Pd2Si(10-10) (P-62m)/K2O(110) (Fm-3m) interface
functional: r²SCAN+rVV10 with HSE06 band edges
remark: this method failed a lab check: a barrier's change between two metals on one substrate
Schottky barrier to the conduction band: 2.12 eV
Schottky barrier to the valence band: 1.10 eV

orthorhombic Ca2Si in Pnma, holes
functional: HSE06+SOC
Seebeck coefficient α for a doping density of 1e+21/cm³ at room temperature: 21 uV/K

MgBe2S3 in Cc
functional: r2SCAN
remark: signs depend on the cell's orientation
linear electro-optic coefficient r11: 0.28 pm/V
linear electro-optic coefficient r62: -0.19 pm/V
linear electro-optic coefficient r42: 0.08 pm/V
linear electro-optic coefficient r51: 0.08 pm/V

TaAs(001) (I41md)/Ge4As2Te7(0001) (R-3m) interface
functional: r²SCAN+rVV10 with HSE06 band edges
remark: this method failed a lab check: a barrier's change between two metals on one substrate
Schottky barrier to the conduction band: 0.08 eV
Schottky barrier to the valence band: 0.04 eV

TlPbCrCl6 in P312
functional: r²SCAN+SOC
magnetic anisotropy constant K: 0.011 MJ/m³
MAE: 0.019 meV per magnetic atom

Ag2HgGeSe2S2 in Fmm2, p-type conduction
functional: HSE06+SOC
Seebeck coefficient α for a doping density of 1e+18/cm³ at room temperature: 535 uV/K
Seebeck coefficient α for a doping density of 1e+19/cm³ at room temperature: 343 uV/K
Seebeck coefficient α for a doping density of 1e+20/cm³ at room temperature: 187 uV/K
Seebeck coefficient α for a doping density of 1e+21/cm³ at room temperature: 75 uV/K

Pd2CrTe6 in C2/m
functional: r²SCAN+SOC
magnetic anisotropy constant K: 0.50 MJ/m³
MAE: 0.75 meV per magnetic atom

Sc6TeO12 in R-3, O(i) center, in the growth that favours it most
functional: r²SCAN with HSE06 band edges
E_f(q = +2, EF = E_VBM): 0.98 eV

Fm-3m PbS(111) on R-3c Ga2O3(0001)
functional: r²SCAN+rVV10 with HSE06 band edges
remark: this method missed its lab check
Ec(film) - Ec(substrate): -1.58 eV

Sc2Rh5Ir in Pbam
functional: r2SCAN
principal component of the electric field gradient at the iridium site: -10.9 ×10²¹ V/m²
quadrupole asymmetry parameter for iridium: 0.06

Cu2AuSi in Pmmm
functional: r2SCAN
absolute value of eQV_zz/h at the gold nucleus: 36.9 MHz
max. NQR freq. (Au): 20.4 MHz

BaIr2Al9 in P6/mmm
functional: r2SCAN
principal component of the electric field gradient at the iridium site: -10.1 ×10²¹ V/m²
quadrupole asymmetry parameter for iridium: 0.00

K2HgSnS4 in C2
functional: r²SCAN+rVV10
principal component of the electric field gradient at the mercury site: -54.8 ×10²¹ V/m²
quadrupole asymmetry parameter for mercury: 0.31
absolute value of eQV_zz/h at the mercury nucleus: 513 MHz
max. NQR freq. (Hg): 260 MHz

AuSn2 in I4/mcm, 197Au Mössbauer spectrum
functional: r2SCAN
QS(Au): 0.79 mm/s
principal component of the electric field gradient at the gold site: 7.42 ×10²¹ V/m²
quadrupole asymmetry parameter for gold: 0.00

3R-niobium disulfide
functional: r²SCAN+rVV10
rms displacement of Nb along c at 298 K: 0.096 Å
rms displacement of Nb perpendicular to c at 298 K: 0.065 Å
rms displacement of S along c at 298 K: 0.090 Å
rms displacement of S perpendicular to c at 298 K: 0.081 Å

monoclinic cupric oxide
functional: HSE06
E_form: -0.71 eV/atom
expt.: formation enthalpy = -155.2 kJ/mol (monoclinic, 298 K)

orthorhombic germanium selenide, N(Se) center, in the growth that favours it most
functional: r²SCAN+rVV10 with HSE06 band edges
E_f(q = -1, EF = E_VBM): 2.61 eV

La2Cu3AlGe4 in P-4m2
functional: r2SCAN
C44: 43.5 GPa

NiRh2PtAl4 in R-3m
functional: r2SCAN
principal component of the electric field gradient at the platinum site: 1.24 ×10²¹ V/m²
quadrupole asymmetry parameter for platinum: 0.00

Mo2Ni5Ir2 in P-1
functional: r2SCAN
absolute value of eQV_zz/h at the iridium nucleus: 115 MHz
max. NQR freq. (Ir): 62.3 MHz

Y4AgAu2 in R-3m
functional: r2SCAN
principal component of the electric field gradient at the gold site: 4.84 ×10²¹ V/m²
quadrupole asymmetry parameter for gold: 0.00
absolute value of eQV_zz/h at the gold nucleus: 64.0 MHz
max. NQR freq. (Au): 32.0 MHz

Ba2Pt4AuIn3 in P-4m2
functional: r2SCAN
principal component of the electric field gradient at the gold site: 4.69 ×10²¹ V/m²
quadrupole asymmetry parameter for gold: 0.00

Ti2Ta in P-1
functional: r2SCAN
Weiss temperature: -46 K

La2Mg4CoPd in Amm2
functional: r²SCAN+SOC
orbital moment of Co for a-axis magnetisation: 0.078 Bohr magnetons
orbital moment of Pd for a-axis magnetisation: 0.001 Bohr magnetons

MnCoRh2 in P4/mmm
functional: r²SCAN+SOC
magnetic anisotropy constant K: 1.29 MJ/m³
MAE: 0.22 meV per magnetic atom
μ₀H_a: 1.9 T
magnetic hardness parameter κ: 0.73
upper limit of the energy product: 608 kJ/m³

Ru(10-10)/ML BiOBr
functional: r²SCAN+rVV10 with HSE06 band edges
remark: this method failed a lab check: a barrier's change between two contacts, against spectra
Schottky barrier to the conduction band: -0.537 eV

Ba2Ca2BiPO in I4mm
functional: r²SCAN+SOC
remark: The undoped crystal's own electrons and holes change the coefficient by 10 μV/K or more up to 10¹⁸ per cm³ at 300 K, up to 10¹⁹ at 600 K and up to 10¹⁹ at 900 K, and the second set's often at heavier doping and lower temperature too. Those values hang on the gap, and on giving electrons and holes the same relaxation time. r2SCAN usually makes a gap too narrow. HSE06 gives these bands a gap of 0.37 eV
Seebeck coefficient α at room temperature without doping: -18 uV/K

La2GdMg3Pt2Au in Amm2
functional: r2SCAN
principal component of the electric field gradient at the platinum site: 27.3 ×10²¹ V/m²
quadrupole asymmetry parameter for platinum: 0.28
principal component of the electric field gradient at the gold site: 7.03 ×10²¹ V/m²
quadrupole asymmetry parameter for gold: 0.22

K2AuH in Cmcm
functional: r²SCAN+rVV10
principal component of the electric field gradient at the gold site: 19.4 ×10²¹ V/m²
quadrupole asymmetry parameter for gold: 0.09
absolute value of eQV_zz/h at the gold nucleus: 257 MHz
max. NQR freq. (Au): 128 MHz

Y2Co2Ga3 in C2/m
functional: r²SCAN+SOC
magnetic anisotropy constant K: 0.11 MJ/m³
MAE: 0.042 meV per magnetic atom

Ba2PdHfO6 in Fm-3m, p-type conduction
functional: HSE06+SOC
Seebeck coefficient α for a doping density of 1e+18/cm³ at room temperature: 748 uV/K
Seebeck coefficient α for a doping density of 1e+19/cm³ at room temperature: 550 uV/K
Seebeck coefficient α for a doping density of 1e+20/cm³ at room temperature: 353 uV/K
Seebeck coefficient α for a doping density of 1e+21/cm³ at room temperature: 174 uV/K

chalcopyrite zinc germanium arsenide in I-42d, Ge(Zn) center
functional: HSE06
(2+/+) double donor level above the valence band: 0.84 eV
(2+/+) double donor level below the conduction band: 0.19 eV
(+/0) donor level above the valence band: 0.99 eV
(+/0) donor level below the conduction band: 0.04 eV